Simulation summary

polar orthorhombic (Pca21) Hf0.5Zr0.5O2 (clamped to the polar phase's (111) plane at +2% biaxial strain, in its own lowest orientation, one quasi-random Hf16Zr16O64 cell) was studied in r2SCAN+rVV10 (remark: not checked against measurements), where its relative energy with respect to the ferroelectric Pca2_1 film equals 0.0 meV per formula unit.
Within harmonic transition-state theory on optB88-vdW//rev-vdW-DF2, the reaction SiI* → I* + Si* on Si-terminated ZrSi2(021) (axes c < a < b) (remark: the same calculation in rev-vdW-DF2 missed its lab check on barriers) is found to have a log10 of the rate constant of the forward reaction in s⁻¹ at 200 °C of 8.3, a log10 of the rate constant of the forward reaction in s⁻¹ at 300 °C of 9.0, a log10 of the rate constant of the forward reaction in s⁻¹ at 400 °C of 9.5 and a log10 of the reverse reaction rate per site in s⁻¹ at unit coverages and 300 °C of 3.9.
Within r2SCAN+rVV10, the band of the bend of CH bonded to two C and Hf (mixed with the C-C stretch of CH bonded to two C and Hf; the 3rd highest in wavenumber of 5 such; 2 modes per cell) at the reacting site before the step O-H* + O-Hf(C5H5)(NMe2)2* → (O)2Hf(C5H5)(NMe2)* + HNMe2 (earlier: HfCp(NMe2)3 binds at O-H and loses NMe2 as HNMe2) on a-SiO2 (4.1 OH/nm²) (supercell cross-section 1.5 nm²) (remark: not checked against measurements; one small patch, and a learned potential made the glass) is found to have an integrated IR absorption intensity per cell, polarised along the surface normal of 8.1 km/mol.
Within r²SCAN, an excess hydrogen atom in a-Pd80Si20 (in one cell, at the most stable site, with nearby atoms Pd 1.76, Pd 1.94, Pd 1.96, Pd 2.05, Pd 2.15 Å away) (remark: a learned potential made the glass) is found to have a ν_min of the three H modes (host fixed) of 255 cm^-1, a frequency of the second-lowest of the three hydrogen vibrational modes with the host held fixed of 533 cm^-1 and a H vib. freq. (highest of 3, fixed host) of 932 cm^-1.
Within r2SCAN-D4//ωB97X-D3(BJ), the gas-phase DEA reaction GeClI2 + e⁻ → GeI2⁻ + Cl (remark: not checked against measurements) is found to have a thermochemical onset at 0 K of 0.44 eV.
The point defect Cu_i in 2H-MoSe2 was studied in r2SCAN+rVV10 with HSE06 band edges (remark: a lower state may be missing), where its most positive stable charge equals 1 e and its lower end of the stable charge-state range equals 0.00 e.
the [1-10](221) symmetric tilt grain boundary in C11b-type MoSi2 was studied in RPBE (remark: not checked against measurements), where its specific grain boundary energy equals 1.602 J m-2.
Within LDA on r2SCAN+rVV10 geometries, a polar o-phase (Pca21) ZrO2 (101) film with 8 layers of metal ions and vacuum on both sides (polar axis [001], H2O-covered surfaces (2 H2O/37 Å² each)) (remark: not checked against measurements; includes the effect of the field from its faces' net charge; it may have no barrier to the lower form; only metastable) is found to have a slab energy in excess of the bulk crystal and free H2O at 0 K, divided by the total area of both surfaces of 0.317 J m-2 and an E_form from bulk monoclinic P21/c and free molecular H2O at 0 K of 131.8 meV per cation.
Within scalar-relativistic r2SCAN, an isolated Si⁰–Sc⁰ atom pair (lowest electronic state obtained, classical binary collision, repulsive part of the potential only, energy in the centre-of-mass frame) (remark: not checked against measurements) is found to have a momentum-transport cross section for collisions at 100 eV of 3.25 Å², a momentum-transport cross section for collisions at 300 eV of 1.84 Å², a momentum-transport cross section for collisions at 1000 eV of 0.799 Å² and a momentum-transport cross section for collisions at 3000 eV of 0.352 Å².
Within ωB97M-V//PBE0-D3(BJ), the gas-phase reaction RhCp(CO)(N2) → RhCp(N2) + CO (remark: not checked against measurements) is found to have a bond dissociation enthalpy, ΔH_298 of 198.2 kJ/mol, a reaction free energy at 298 K and 1 bar of 147 kJ/mol, a reaction free energy at 500 K and 1 bar of 112 kJ/mol and a reaction free energy at 700 K and 1 bar of 77 kJ/mol.
Within r2SCAN+rVV10//rev-vdW-DF2, iPr-amd adsorbed on Al-terminated θ-CuAl2(001) (iPr-amd: N,N'-diisopropylacetamidinate) (remark: the same calculation in rev-vdW-DF2 missed its lab check) is found to have a reaction energy to form it from the gases CH4, NH3 and H2 of 5.66 eV.
Within ωB97X-D3(BJ), the gas-phase ligand exchange ScCl3 + Zn(C2H5)2 → Sc(C2H5)Cl2 + Zn(C2H5)Cl is found to have an internuclear separation of the reacting Sc–Cl bond in the first reactant of 2.27 Å, a Mayer bond order (MBO) of the reactive Sc–Cl bond in the first reactant of 1.09, a Hirshfeld charge of Sc in the first reactant of 0.70 e, a separation between the Zn and C atoms of the second reactant's reacting bond of 1.96 Å, a MBO(Zn–C) for the reacting bond in the second reactant of 0.97 and a Hirshfeld charge on Zn in the second reactant of 0.48 e.
Within LAK on r2SCAN geometries, an O atom (bonded to 1 In, 2 Ga and 1 Zn; 3.53 Å from the defect) at interstitial H (charge +1; as a hydroxyl; nearest metals In at 2.5 Å, In at 2.7 Å, Ga at 2.7 Å, Ga at 2.9 Å and In at 3.1 Å) in amorphous InGaZnO4 (remark: such values missed their lab check; a learned potential made the glass) is found to have a ¹⁷O QCC (C_Q) of -2.20 MHz.
Within r2SCAN+rVV10, an inhibitor layer of 1,2-ethanedithiol (bound by ethanedithiol → C2H5S2* + ½ H2) on bare Ru(0001) (1.57 nm² cell, 0.6 molecules per nm²) is found to have a workfunction of 4.16 eV.
the reaction Ir(CH2CHCHCH2)Cp(g) + 3 CH3OH(g) → Ir(s) + 9/2 C2H2(g) + 3 CO(g) + 7 H2(g) was studied in r2SCAN+rVV10//rev-vdW-DF2 (remark: this method missed its lab check, putting depositions too far uphill), where its ZPE-uncorrected reaction energy (electronic energies only) equals 14.82 eV, its reaction free energy at 200 °C with each gas at 1 bar equals 5.90 eV, its reaction free energy at 300 °C with each gas at 1 bar equals 4.43 eV and its reaction free energy at 400 °C with each gas at 1 bar equals 2.94 eV.
The reaction OH* + BuSH → SBu* + H2O (BuSH = butanethiol) on TiN(111) covered by a complete O layer continuing the N sublattice, with H on one third of the O atoms (simulation cell cross-section 0.93 nm²) was studied in rev-vdW-DF2//r2SCAN+rVV10 (remark: r2SCAN+rVV10 missed its lab check on barriers), where its transition-state energy relative to the adsorbed state equals 2.89 eV and its apparent barrier (transition state vs. separated reactants) equals 2.10 eV.
Within transition-state theory on HSE06-D3(BJ)//r2SCAN+rVV10, the reaction OH* + aniline → NHPh* + H2O on β-Si3N4(0001) with 6.0 OH and 6.0 NH per nm² (1.50 nm² cell, gas at 10 Pa) (remark: not checked against measurements; the slab has a lower form) is found to have an activation energy from the local Arrhenius slope for gaseous product desorption at 250 °C of 0.36 eV and a log10 of the rate coefficient for desorption of the gaseous product in s⁻¹ at 250 °C of 11.7.
An O atom (neighbours Zn at 1.94 Å (which has 5 O), In at 2.04 Å (6 O), In at 2.05 Å (5 O); 3.16 Å from the defect) at an O vacancy (charge 0; the missing O was bonded to 3 In and 1 Zn; nearest metals In at 1.9 Å, In at 2.0 Å, In at 2.4 Å, Zn at 2.7 Å and Ga at 3.6 Å) in a-InGaZnO (In:Ga:Zn = 4:1:1) (broadened by 1 eV, energy scale aligned to the experimental peak of ZnO) was studied in LAK with a full core hole on r2SCAN geometries (remark: such values missed their lab check; a learned potential made the glass; it may ionize in a larger cell), where its O K-edge onset energy (σ = 0.25 Mb) equals 531.31 eV, its spectral centroid E_c of the oxygen K-edge absorption in the range 528 to 548 eV equals 538.59 eV, its O K-edge XANES peak energy (peak 1 of 4) equals 533.3 eV, its energy of the 2nd of 4 peaks in the O K-edge XANES equals 536.3 eV, its oxygen K-edge NEXAFS peak position (3rd peak out of 4) equals 539.3 eV and its energy position of peak 4 of 4 in the O K-edge X-ray absorption near-edge structure equals 543.2 eV.
Within r²SCAN, Cl on Rh's site in Rh2Si (space group Pnma) (the 4c Rh site whose nearest neighbor is Si at 2.39 Å) (remark: not checked against measurements) is found to have a formation energy above that of the most favorable Cl site, at the Rh-rich extreme where the formation energy of a native defect falls to zero of 2.93 eV, a formation energy above that of the most favorable Cl site, at the Si-rich extreme where the formation energy of a native defect falls to zero of 0.61 eV and a formation energy above that of the most favorable Cl site, for chemical potentials at the middle of their allowed range of 0.83 eV.
H interstitial in amorphous In-Ga-Zn-O (In:Ga:Zn = 2:1:2) (average of (1 In, 1 Ga, 1 Zn)-coordinated O sites) was studied in r²SCAN (remark: a learned potential made the glass; not checked against measurements), where its ΔE relative to the O-site average, q = +1 equals -0.11 eV.
Within r2SCAN+rVV10, Mg/Zr co-doped zinc-blende AlN (8.33% Mg and 8.33% Zr, as fractions of cation sites) (zero external stress, random alloy modelled by one Al40Mg4Zr4N48 SQS) is found to have an average volume per cation of 21.93 Å3.
The etch step *WCl4 + *Cl → WCl5(g) (the W is an adatom, and takes Cl from the terrace) on W(110) bearing 3.5 terrace Cl per nm² (1.13 nm^2 surface supercell) was studied in rev-vdW-DF2//r2SCAN+rVV10 (remark: not checked against measurements; the open-shell product is less sure), where its overall activation barrier including product desorption (maximum energy increase from any state to a subsequent one) equals 6.41 eV.
Within scalar-relativistic PBE0, an isolated pair of neutral Cd and Ir atoms (lowest electronic state found, spin-unrestricted) (remark: unlike r2SCAN's) is found to have a N↑ − N↓ at 0.45 Å separation of 3.
Within PBE0-D3(BJ)/SMD//B3LYP-D4 with no outer waters, the substitution of H2PO2⁻ for H2O in aqueous [Al(H2O)6]³⁺ to form [Al(H2PO2)(H2O)5]²⁺ (ligand, in any protonation state: hypophosphite) (remark: the same calculation in ωB97M-V/SMD missed its lab check; the method's mean absolute error on like measurements is 8.8 log units) is found to have a common logarithm of the equilibrium binding constant at 25 °C of 13.9.